First-principles data

Task: estimate the r2SCAN+D4 result for AuTeCl (P21/m, no. 11).
Answer: density 7.20 g cm⁻³ and E_compound − E_competing phases 60 meV/atom

Task: estimate the r²SCAN result for Cu2O3 (R-3c, no. 167).
Answer: density 6.21 g cm⁻³, E_compound − E_competing phases 66 meV/atom and cohesive energy (E_coh) 3.82 eV atom⁻¹

Task: estimate the GGA-PBE result for MgTi3Ru2Pt2 (P4/nmm, no. 129).
Answer: density 10.36 g cm⁻³, cohesive energy (E_coh) 5.97 eV atom⁻¹ and DOS at the Fermi level 0.57 per eV per atom

Q: What does GGA-PBE give for Mn2Zn2N (I4/mmm, no. 139)?
A: The density is 7.06 g cm⁻³, the E_compound − E_competing phases is 87 meV/atom, the cohesive energy (E_coh) is 3.14 eV atom⁻¹ and the DOS at the Fermi level is 0.63 per eV per atom.

Task: estimate the r²SCAN result for YTa3C4 (P4/mmm, no. 123).
Answer: density 11.73 g cm⁻³, cohesive energy (E_coh) 7.84 eV atom⁻¹ and DOS at the Fermi level 0.22 per eV per atom

Task: estimate the r2SCAN+rVV10 result for ordered CuSe0.5S1.5 (Pm, no. 6).
Answer: density 4.94 g cm⁻³, E_compound − E_competing phases 20 meV/atom, cohesive energy (E_coh) 3.55 eV atom⁻¹ and DOS at the Fermi level 0.43 per eV per atom

Task: estimate the r²SCAN result for L12 TaRh3 (Pm-3m).
Answer: density 14.10 g cm⁻³ and DOS at the Fermi level 0.466 per eV per atom

Q: What does r²SCAN give for BaGa2H (P3m1, no. 156)?
A: The density is 5.35 g cm⁻³, the E_compound − E_competing phases is 77 meV/atom, the cohesive energy (E_coh) is 3.00 eV atom⁻¹ and the DOS at the Fermi level is 0.08 per eV per atom.